compound; symmetry; functional; V/N [Å³ per atom]
Mg₂O₃H₃Cl; Pm; rev-vdW-DF2; 11.0